Computed values

According to ωB97M-V/SMD//B3LYP-D4 with 12 explicit outer waters and a learned potential's vibrations, the aqueous conversion of [Mo(C4H4O6)(H2O)3]⁺ (octahedral, quartet, ligand bound by 1 alcohol OH and 2 carboxyl O, protonated at alcohol O and coordinated alcohol O) to [Mo(C4H4O6)(H2O)4]⁺ (octahedral, quartet, ligand bound by 1 alcohol O and 1 carboxyl O, protonated at alcohol O and carboxyl O) (balanced by liquid water; ligand, in any protonation state: L-tartrate) (remark: not checked against measurements; unsure by about 10 kJ/mol) has a standard Gibbs free energy change at 25 °C of 8.0 kJ mol⁻¹.
According to PBE0-D3(BJ)/SMD//B3LYP-D4 with no outer waters, the aqueous conversion of [CoBr2(H2O)4] (octahedral, quartet) to [CoBr2(H2O)3] (trigonal bipyramidal, quartet) (water gained or lost referenced to the liquid) (remark: not checked against measurements) has a standard Gibbs free energy change at 25 °C of -6.0 kJ mol⁻¹.
At the LC-ωPBE-D3(BJ)/SMD//B3LYP-D4 with no outer waters level, the aqueous conversion of [Ce(C2H7O7P2)(H2O)6]²⁺ (square antiprismatic, doublet, ligand bound by 2 phosphoryl O, protonated at alcohol O and phosphoryl O ×3) to [Ce(C2H7O7P2)(H2O)5]²⁺ (capped trigonal prismatic, doublet, ligand bound by 2 phosphoryl O, protonated at alcohol O and phosphoryl O ×3) (balanced by liquid water; ligand, in any protonation state: 1-hydroxyethane-1,1-diphosphonate) (remark: not checked against measurements) shows a standard Gibbs free energy change at 25 °C of 1.6 kJ mol⁻¹.
According to ωB97M-V/SMD//B3LYP-D4 with 12 explicit outer waters and a learned potential's vibrations, the aqueous conversion of [Zr(C6H5O)(OH)(H2O)6]²⁺ (dodecahedral, singlet, ligand bound by 1 phenolic O) to [Zr(C6H5O)(OH)(H2O)4]²⁺ (octahedral, singlet, ligand bound by 1 phenolic O) (balanced by liquid water; ligand, in any protonation state: phenolate) (remark: not checked against measurements; unsure by about 10 kJ/mol) has a standard Gibbs free energy change at 25 °C of 20.0 kJ mol⁻¹.
At the LC-ωPBE-D3(BJ)/SMD//B3LYP-D4 with no outer waters level, the aqueous conversion of [Fe(CN)2(H2O)4]⁺ (octahedral, doublet, ligand bound by 2 C) to [Fe(CN)(HCN)(OH)(H2O)3]⁺ (octahedral, sextet, ligand bound by 1 C and 1 N, protonated at C) (balanced by liquid water; ligand, in any protonation state: cyanide) (remark: not checked against measurements) shows a standard Gibbs free energy change at 25 °C of 4.8 kJ mol⁻¹.
At the PBE0-D3(BJ)/SMD//B3LYP-D4 with no outer waters level, the aqueous conversion of [Cr(C2H5O7P2)(H2O)4] (octahedral, quartet, ligand bound by 2 phosphoryl O, protonated at alcohol O and phosphoryl O) to [Cr(C2H6O7P2)(OH)(H2O)3] (octahedral, quartet, ligand bound by 2 phosphoryl O, protonated at alcohol O and phosphoryl O ×2) (balanced by liquid water; ligand, in any protonation state: 1-hydroxyethane-1,1-diphosphonate) (remark: not checked against measurements) shows a standard Gibbs free energy change at 25 °C of -2.9 kJ mol⁻¹.
At the PBE0-D3(BJ)/SMD//B3LYP-D4 with no outer waters level, the aqueous conversion of [Ge(C6H4NO2)(OH)3(H2O)] (distorted octahedral, singlet, ligand bound by 1 carboxyl O and 1 ring N) to [Ge(C6H4NO2)(OH)3] (trigonal bipyramidal, singlet, ligand bound by 1 carboxyl O and 1 ring N) (balanced by liquid water; ligand, in any protonation state: picolinate) (remark: not checked against measurements) shows a standard Gibbs free energy change at 25 °C of -16.3 kJ mol⁻¹.
According to LC-ωPBE-D3(BJ)/SMD//B3LYP-D4 with no outer waters, the aqueous conversion of [Ce(CH3O3S)(H2O)8]²⁺ (tricapped trigonal prismatic, doublet, ligand bound by 1 sulfuryl O) to [Ce(CH3O3S)(H2O)7]²⁺ (square antiprismatic, doublet, ligand bound by 1 sulfuryl O) (balanced by liquid water; ligand, in any protonation state: methanesulfonate) (remark: not checked against measurements) has a standard Gibbs free energy change at 25 °C of -9.1 kJ mol⁻¹.
At the r2SCAN-D4/SMD//B3LYP-D4 with no outer waters level, the aqueous conversion of [Pd(C2HO4)(H2O)3]⁺ (square planar, singlet, ligand bound by 1 carboxyl O, protonated at carboxyl O) to [Pd(C2HO4)(H2O)2]⁺ (square planar, singlet, ligand bound by 2 carboxyl O, protonated at carboxyl O) (balanced by liquid water; ligand, in any protonation state: oxalate) (remark: not checked against measurements) shows a standard Gibbs free energy change at 25 °C of 7.2 kJ mol⁻¹.
At the LC-ωPBE-D3(BJ)/SMD//B3LYP-D4 with no outer waters level, the aqueous conversion of [Mn(C10H12N2O8)(H2O)]²⁻ (pentagonal bipyramidal, sextet, ligand bound by 2 amine N and 4 carboxyl O) to [Mn(C10H12N2O8)]²⁻ (octahedral, sextet, ligand bound by 2 amine N and 4 carboxyl O) (balanced by liquid water; ligand, in any protonation state: ethylenediaminetetraacetate) (remark: not checked against measurements) shows a standard Gibbs free energy change at 25 °C of -8.1 kJ mol⁻¹.
According to PBE0-D3(BJ)/SMD//B3LYP-D4 with no outer waters, the aqueous conversion of [CoI2(H2O)4] (octahedral, quartet) to [CoI2(H2O)2] (tetrahedral, quartet) (water gained or lost referenced to the liquid) (remark: not checked against measurements) has a standard Gibbs free energy change at 25 °C of -10.2 kJ mol⁻¹.
At the LC-ωPBE-D3(BJ)/SMD//B3LYP-D4 with no outer waters level, the aqueous conversion of [Ru(NH3)3(H2O)4]⁴⁺ (capped trigonal prismatic, singlet) to [Ru(NH3)3(H2O)3]⁴⁺ (octahedral, triplet) (water gained or lost referenced to the liquid) (remark: not checked against measurements) shows a standard Gibbs free energy change at 25 °C of -49.4 kJ mol⁻¹.
At the r2SCAN-D4/SMD//B3LYP-D4 with no outer waters level, the aqueous conversion of [Ru(CH2N5)(CH3N5)(OH)2(H2O)2] (octahedral, doublet, ligand bound by 2 ring N, protonated at ring N) to [Ru(CH2N5)2(OH)(H2O)3] (octahedral, doublet, ligand bound by 2 ring N) (balanced by liquid water; ligand, in any protonation state: 5-aminotetrazolate) (remark: not checked against measurements) shows a standard Gibbs free energy change at 25 °C of 12.8 kJ mol⁻¹.
At the r2SCAN-D4/SMD//B3LYP-D4 with no outer waters level, the aqueous conversion of [Ce(C10H13N2O8)(H2O)2] (distorted dodecahedral, doublet, ligand bound by 2 amine N and 4 carboxyl O, protonated at carboxyl O) to [Ce(C10H13N2O8)(H2O)] (pentagonal bipyramidal, doublet, ligand bound by 2 amine N and 4 carboxyl O, protonated at carboxyl O) (balanced by liquid water; ligand, in any protonation state: ethylenediaminetetraacetate) (remark: not checked against measurements; Ce's f orbital was held fixed, which can move it by several kJ/mol) shows a standard Gibbs free energy change at 25 °C of 4.1 kJ mol⁻¹.
According to PBE0-D3(BJ)/SMD//B3LYP-D4 with no outer waters, the aqueous conversion of [Ge(C6H5O7)]⁻ (distorted trigonal pyramidal, singlet, ligand bound by 1 alcohol O and 2 carboxyl O, protonated at carboxyl O) to [Ge(C6H6O7)(OH)]⁻ (trigonal pyramidal, singlet, ligand bound by 1 alcohol O and 1 carboxyl O, protonated at carboxyl O ×2) (balanced by liquid water; ligand, in any protonation state: citrate) (remark: not checked against measurements) has a standard Gibbs free energy change at 25 °C of 20.6 kJ mol⁻¹.
At the ωB97M-V/SMD//B3LYP-D4 with no outer waters level, the aqueous conversion of [Ce(C2H4NO2)3(H2O)3] (tricapped trigonal prismatic, doublet, ligand bound by 3 amine N and 3 carboxyl O) to [Ce(C2H4NO2)3(H2O)2] (dodecahedral, doublet, ligand bound by 3 amine N and 3 carboxyl O) (balanced by liquid water; ligand, in any protonation state: glycinate) (remark: not checked against measurements) shows a standard Gibbs free energy change at 25 °C of -1.9 kJ mol⁻¹.
According to ωB97M-V/SMD//B3LYP-D4 with 12 explicit outer waters and a learned potential's vibrations, the aqueous conversion of [Hg(C2H3O2)2(H2O)4] (octahedral, singlet, ligand bound by 2 carboxyl O) to [Hg(C2H3O2)2(H2O)2] (seesaw, singlet, ligand bound by 2 carboxyl O) (balanced by liquid water; ligand, in any protonation state: acetate) (remark: not checked against measurements; unsure by about 10 kJ/mol) has a standard Gibbs free energy change at 25 °C of 11.0 kJ mol⁻¹.
According to ωB97M-V/SMD//B3LYP-D4 with 12 explicit outer waters and a learned potential's vibrations, the aqueous conversion of [FeCl2(OH)(H2O)2]⁻ (trigonal bipyramidal, quintet) to [FeCl2(OH)(H2O)]⁻ (tetrahedral, quintet) (water gained or lost referenced to the liquid) (remark: not checked against measurements; unsure by about 10 kJ/mol) has a standard Gibbs free energy change at 25 °C of 7.0 kJ mol⁻¹.
At the ωB97M-V/SMD//B3LYP-D4 with no outer waters level, the aqueous conversion of [Hf(C5H9NO2)(OH)4(H2O)] (octahedral, singlet, ligand bound by 1 carboxyl O, protonated at amine N) to [Hf(C5H8NO2)(OH)3(H2O)] (octahedral, singlet, ligand bound by 1 amine N and 1 carboxyl O) (balanced by liquid water; ligand, in any protonation state: L-prolinate) (remark: not checked against measurements) shows a standard Gibbs free energy change at 25 °C of -12.8 kJ mol⁻¹.
According to PBE0-D3(BJ)/SMD//B3LYP-D4 with no outer waters, the aqueous conversion of [Ru(C3H3O4)(H2O)4]⁺ (octahedral, singlet, ligand bound by 2 carboxyl O, protonated at carboxyl O) to [Ru(C3H3O4)(H2O)5]⁺ (octahedral, singlet, ligand bound by 1 carboxyl O, protonated at carboxyl O) (balanced by liquid water; ligand, in any protonation state: malonate) (remark: not checked against measurements) has a standard Gibbs free energy change at 25 °C of 6.4 kJ mol⁻¹.
At the ωB97M-V/SMD//B3LYP-D4 with 12 explicit outer waters and a learned potential's vibrations level, the aqueous conversion of [Cd(C2H4NO2)(OH)(H2O)3] (octahedral, singlet, ligand bound by 1 amine N and 1 carboxyl O) to [Cd(C2H4NO2)(OH)(H2O)2] (trigonal bipyramidal, singlet, ligand bound by 1 amine N and 1 carboxyl O) (balanced by liquid water; ligand, in any protonation state: glycinate) (remark: not checked against measurements; unsure by about 10 kJ/mol) shows a standard Gibbs free energy change at 25 °C of 27.0 kJ mol⁻¹.
According to PBE0-D3(BJ)/SMD//B3LYP-D4 with no outer waters, the aqueous conversion of [Ca(HSO4)(H2O)7]⁺ (square antiprismatic, singlet, ligand bound by 1 sulfuryl O, protonated at sulfuryl O) to [Ca(HSO4)(H2O)5]⁺ (pentagonal bipyramidal, singlet, ligand bound by 2 sulfuryl O, protonated at sulfuryl O) (balanced by liquid water; ligand, in any protonation state: sulfate) (remark: not checked against measurements) has a standard Gibbs free energy change at 25 °C of 1.4 kJ mol⁻¹.
According to ωB97M-V/SMD//B3LYP-D4 with no outer waters, the aqueous conversion of [Cr(NO3)(OH)(H2O)4]⁺ (octahedral, quartet, ligand bound by 1 O) to [Cr(NO3)(OH)(H2O)3]⁺ (octahedral, quartet, ligand bound by 2 O) (balanced by liquid water; ligand, in any protonation state: nitrate) (remark: not checked against measurements; a structure keeps a stray imaginary mode) has a standard Gibbs free energy change at 25 °C of 15.2 kJ mol⁻¹.
According to PBE0-D3(BJ)/SMD//B3LYP-D4 with no outer waters, the aqueous conversion of [Ce(C2HO4)(H2O)8]³⁺ (capped square antiprismatic, singlet, ligand bound by 1 carboxyl O, protonated at carboxyl O) to [Ce(C2HO4)(H2O)7]³⁺ (capped square antiprismatic, singlet, ligand bound by 2 carboxyl O, protonated at carboxyl O) (balanced by liquid water; ligand, in any protonation state: oxalate) (remark: not checked against measurements) has a standard Gibbs free energy change at 25 °C of -18.4 kJ mol⁻¹.
According to LC-ωPBE-D3(BJ)/SMD//B3LYP-D4 with no outer waters, the aqueous conversion of [Ce(C3H2O4)2(H2O)4] (square antiprismatic, singlet, ligand bound by 4 carboxyl O) to [Ce(C3H2O4)2(H2O)3] (capped trigonal prismatic, singlet, ligand bound by 4 carboxyl O) (balanced by liquid water; ligand, in any protonation state: malonate) (remark: not checked against measurements) has a standard Gibbs free energy change at 25 °C of 0.2 kJ mol⁻¹.
At the LC-ωPBE-D3(BJ)/SMD//B3LYP-D4 with no outer waters level, the aqueous conversion of [Cu(C5H10NO2S)(H2O)3]⁺ (octahedral, doublet, ligand bound by 1 amine N, 1 carboxyl O and 1 thioether S) to [Cu(C5H10NO2S)(H2O)4]⁺ (octahedral, doublet, ligand bound by 1 amine N and 1 carboxyl O) (balanced by liquid water; ligand, in any protonation state: L-methioninate) (remark: not checked against measurements) shows a standard Gibbs free energy change at 25 °C of 26.4 kJ mol⁻¹.
At the r2SCAN-D4/SMD//B3LYP-D4 with no outer waters level, the aqueous conversion of [Mn(C4H3O6)(H2O)3]⁻ (octahedral, sextet, ligand bound by 1 alcohol O and 2 carboxyl O, protonated at alcohol O) to [Mn(C4H4O6)(OH)(H2O)3]⁻ (octahedral, sextet, ligand bound by 2 carboxyl O, protonated at alcohol O ×2) (balanced by liquid water; ligand, in any protonation state: L-tartrate) (remark: not checked against measurements) shows a standard Gibbs free energy change at 25 °C of 0.2 kJ mol⁻¹.